Computed values

HSE06 with r2SCAN's spin-orbit shift gives a bilayer with PbFI on top of SnS2 a calculated bandgap of the bottom layer of 2.46 eV and a calculated bandgap of the top layer of 2.77 eV.
HSE06 with r2SCAN's spin-orbit shift predicts that a bilayer with In2Se3-tet on top of ZrSSe has a calculated bandgap of the bottom layer of 1.38 eV and a calculated bandgap of the top layer of 1.50 eV.
HSE06 with r2SCAN's spin-orbit shift predicts that a bilayer with SnSe on top of PtTeSe has a calculated bandgap of the bottom layer of 1.13 eV and a calculated bandgap of the top layer of 1.51 eV.
HSE06 with r2SCAN's spin-orbit shift gives a bilayer with MoTeS on top of Mo0.25W0.75Te2 (remark: unreliable, as it has next to no gap) a calculated bandgap of the bottom layer of 1.22 eV and a calculated bandgap of the top layer of 1.49 eV.
HSE06 with r2SCAN's spin-orbit shift predicts that a bilayer with ZrSeS on top of PtS2 has a calculated bandgap of the bottom layer of 2.62 eV and a calculated bandgap of the top layer of 1.38 eV.
HSE06 with r2SCAN's spin-orbit shift predicts that a bilayer with ZrS2 on top of GeS has a calculated bandgap of the bottom layer of 2.38 eV and a calculated bandgap of the top layer of 1.98 eV.
HSE06 with r2SCAN's spin-orbit shift gives a bilayer with MoS2 on top of HfNBr a calculated bandgap of the bottom layer of 2.97 eV and a calculated bandgap of the top layer of 2.07 eV.
HSE06 with r2SCAN's spin-orbit shift predicts that MoSe2 on PtSSe has a calculated bandgap of the bottom layer of 2.11 eV and a calculated bandgap of the top layer of 1.79 eV.
HSE06 with r2SCAN's spin-orbit shift gives a bilayer with Mo0.25W0.75Te2 on top of WSe2 a calculated bandgap of the bottom layer of 1.72 eV and a calculated bandgap of the top layer of 1.22 eV.
HSE06 with r2SCAN's spin-orbit shift gives a bilayer with SnSe2 on top of TeO2 a calculated bandgap of the bottom layer of 3.67 eV and a calculated bandgap of the top layer of 1.45 eV.
HSE06 with r2SCAN's spin-orbit shift gives BiI3 on Sb2Te3 a calculated bandgap of the bottom layer of 0.718 eV and a calculated bandgap of the top layer of 2.16 eV.
HSE06 with r2SCAN's spin-orbit shift predicts that a bilayer with PtS2 on top of WS2 has a calculated bandgap of the bottom layer of 2.04 eV and a calculated bandgap of the top layer of 2.62 eV.
HSE06 with r2SCAN's spin-orbit shift predicts that ZrS2 on WS2 has a calculated bandgap of the bottom layer of 2.04 eV and a calculated bandgap of the top layer of 1.98 eV.
HSE06 with r2SCAN's spin-orbit shift gives Mo0.5W0.5Se2 on MoSSe a calculated bandgap of the bottom layer of 1.94 eV and a calculated bandgap of the top layer of 1.76 eV.
HSE06 with r2SCAN's spin-orbit shift gives a bilayer with PtS2 on top of MoS2 a calculated bandgap of the bottom layer of 2.07 eV and a calculated bandgap of the top layer of 2.62 eV.
HSE06 with r2SCAN's spin-orbit shift gives a bilayer with MoTeS on top of PtTe2 (remark: unreliable, as it has next to no gap) a calculated bandgap of the bottom layer of 0.646 eV and a calculated bandgap of the top layer of 1.49 eV.
HSE06 with r2SCAN's spin-orbit shift predicts that WSeS on HfSe2 has a calculated bandgap of the bottom layer of 1.13 eV and a calculated bandgap of the top layer of 1.90 eV.
HSE06 with r2SCAN's spin-orbit shift predicts that a bilayer with MoSeS on top of WS2 has a calculated bandgap of the bottom layer of 2.04 eV and a calculated bandgap of the top layer of 1.94 eV.
HSE06 with r2SCAN's spin-orbit shift gives WTeS on MoSeTe a calculated bandgap of the bottom layer of 1.59 eV and a calculated bandgap of the top layer of 1.65 eV.
HSE06 with r2SCAN's spin-orbit shift predicts that a bilayer with BiOI on top of MoO3 (remark: unreliable, as it has next to no gap) has a calculated bandgap of the bottom layer of 3.04 eV and a calculated bandgap of the top layer of 2.01 eV.
HSE06 with r2SCAN's spin-orbit shift gives a bilayer with PtTe2 on top of Mo0.5W0.5Se2 a calculated bandgap of the bottom layer of 1.76 eV and a calculated bandgap of the top layer of 0.646 eV.
HSE06 with r2SCAN's spin-orbit shift predicts that a bilayer with ZrSSe on top of MoS2 has a calculated bandgap of the bottom layer of 2.07 eV and a calculated bandgap of the top layer of 1.38 eV.
HSE06 with r2SCAN's spin-orbit shift predicts that a bilayer with WS2 on top of PdSe2 has a calculated bandgap of the bottom layer of 2.25 eV and a calculated bandgap of the top layer of 2.04 eV.